* rutile tin dioxide [P4₂/mnm], under biaxial strain of -2.4% in the (110) plane: GGA-PBE unit-cell parameter a 4.796 Å, c-axis length 3.165 Å, crystallographic density Dx 6.880 g/cm^3, mean distance to the closest neighbouring atom 2.053 Å, minimum distance from O to its nearest neighbors 2.039 Å, largest O–ligand distance in the first coordination shell 2.102 Å; vs lab value: unstrained SnO2 (P42/mnm): density 7 g/cm³ (288 to 298 K); unstrained SnO2 (tetragonal, P42/mnm): a = 4.738, c = 3.187 Å
* Sc₂RuBiO₆ [R3], +1.5% (0001) biaxial strain, out-of-plane dimension fixed: GGA-PBE density of states within about 0.2 eV of the Fermi energy 0.513 states/eV per atom, spin polarization near the Fermi level -99.24 %, largest on-site spin moment 0.608 μB, strain energy 6.252 meV/atom, average in-plane stress (tensile positive) 5.276 GPa